Simulation summary

* Zn6MgSe5Te2 (#160), +0.8% biaxial strain in the (0001) plane: DFT (r2SCAN) strain along the (0001) plane normal -0.505 %
* In2Cu2Pd3 (#166), -1% biaxial strain in the (0001) plane: DFT (r2SCAN) strain along the (0001) plane normal 0.560 %
* SnGe6Se3Te4 (#160), +1.5% biaxial strain in the (0001) plane: r2SCAN+rVV10 strain along the (0001) plane normal -1.761 %
* Al4PtRu3 (#166), +1.5% biaxial strain in the (0001) plane: DFT (r2SCAN) strain along the (0001) plane normal -0.961 %